First-principles data

InAlO3 in C2/m
functional: HSE06@PBE
calculated smallest direct gap: 3.573 eV

orthorhombic TaNb₂N₃ in Immm, at 6 GPa
functional: r2SCAN meta-GGA
lattice constant a: 3.096 Å
lattice constant b: 4.378 Å
lattice constant c: 9.351 Å
density: 10.71 g/cm³
mean distance to the nearest neighbour: 2.164 Å
shortest distance from Ta to its first shell of neighbours: 2.135 Å

Al6PN5 in P31m
functional: DFT (PBEsol)
calculated smallest direct gap: 3.138 eV

monoclinic CoAgCu₂ in C2/m
functional: EAM (force field)
lowest optical phonon at the zone centre (negative if imaginary): 86.52 cm⁻¹

tetragonal Cd₂SSe in P4̄m2
functional: PBEsol+SOC
calculated smallest direct gap: 0.598 eV

tetragonal Zn₃Ge in I4/mmm
functional: DFT (PBE)
calculated band gap: 0.00 eV

cubic GeTiO₃
functional: DFT (PBE)
formation energy: -2.01 eV per atom

InNaO in P4/mmm, +1.5% biaxial strain in the (110) plane
functional: PET-MAD-S 1.6 (machine-learned potential)
energy relative to the unstrained cell: 3.906 meV/atom
mean in-plane stress, positive in tension: 2.450 GPa

orthorhombic ScAlN₂ in Pna2₁
functional: PET-MAD-S 1.6+D3(BJ) (machine-learned potential)
formation energy: -1.81 eV per atom

WMoO4 in P-6m2, -0.5% uniaxial strain along [1-100]
functional: HSE06 hybrid DFT
calculated smallest direct gap: 2.055 eV

rhombohedral InGaAl₂O₆ in R3, -1.5% uniaxial strain along [11-20]
functional: optB88-vdW
electron effective mass: 0.31 electron masses

eta-Cu₂In in P6₃/mmc
functional: PET-MAD-S 1.6 (machine-learned potential)
volume: 14.9 Å³ per atom

β-GaAlO₃, -2% biaxial strain in the (001) plane
functional: DFT (PBEsol)
longest distance from Al to its first shell of neighbours: 1.793 Å
strain normal to the (001) plane: 1.299 %

AlGaAs2 in P1
functional: DFT (PBEsol)
formation energy: -0.36 eV per atom

thiogallate-type CdAl₂S₄, +2% biaxial strain in the (110) plane, other dimensions held
functional: rev-vdW-DF2
energy relative to the unstrained cell: 5.595 meV/atom
mean in-plane stress, positive in tension: 1.919 GPa

diamond (C), -1.5% biaxial strain in the (001) plane
functional: PBE+D4
remark: without LO-TO splitting
highest zone-center phonon: 1344 cm⁻¹
measured: unstrained C (diamond, Fd-3m): highest zone-centre phonon 1332 cm⁻¹ (single crystal, Raman)